Simulation summary

Li2PaBr6 [P-31m, No. 162] by r2SCAN+rVV10 → mean Bader effective charge Q_B of Li 0.91 e, mean Bader effective charge Q_B of Pa 2.32 e, mean Bader effective charge Q_B of Br -0.69 e
Ba2Au5Ga4 [Fmmm, No. 69] by r²SCAN → N(E_F) 0.43 per eV per atom
C9H5BrO2 [P21] by r2SCAN+rVV10 → b-axis hole mass m_h,b 8.0 m0
Sr2CuOsO6 [I4/m, No. 87], Os-189 Moessbauer spectrometry by r²SCAN → isomer shift δ at the Os site referred to the iridium-189 source -0.97 mm/s
La2MnAlS6 [P21/c, No. 14] by r2SCAN shifted to the HSE06 gap → calculated onset energy in excess of the band gap E_g 0.23 eV, photon energy at which the direct absorption coefficient reaches 10 μm⁻¹ 1.68 eV, coefficient of direct absorption for 589 nm light 13 per μm, ideal PCE at 0.5 μm absorber thickness (direct transitions only) 26.5 %
cubic perovskite RbMnCl3 by HSE → calculated min. direct gap 5.54 eV
K3CeBr6 [P21/c, No. 14] by r2SCAN+U → fully spin-polarised energy range at the top of the valence band 1.52 eV, E_CBM(opposite spin) − E_CBM 0.86 eV
PaIBr3 [C2/m, No. 12] by r2SCAN+rVV10 shifted to the HSE06 gap → calculated onset energy in excess of the band gap E_g 0.40 eV, photon energy at which the direct absorption coefficient reaches 10 μm⁻¹ 5.06 eV, coefficient of direct absorption for 589 nm light 0.00 per μm, ideal PCE at 0.5 μm absorber thickness (direct transitions only) 1.3 %